Computed values

GGA-PBEsol run on In6GaSb7 (R3m) (remark: doubtful) finished: mean density of states in a window of roughly ±0.4 eV centred on E_F = 0.063 states/eV per atom
GGA-PBEsol run on WTi2VO8 (Pmmm), under uniaxial strain of -1.5% in the [100] direction finished: mean density of states in a window of roughly ±0.4 eV centred on E_F = 0.483 states/eV per atom, spin polarisation of the electronic states near the Fermi level = 47.41 %, largest atomic spin magnetic moment = 0.994 Bohr magnetons
GGA-PBEsol run on Hf3Ti4N7 (C2/m) finished: mean density of states in a window of roughly ±0.4 eV centred on E_F = 0.396 states/eV per atom
PW91 run on TiC (Immm), in the unit cell of TiB finished: mean density of states in a window of roughly ±0.4 eV centred on E_F = 0.170 states/eV per atom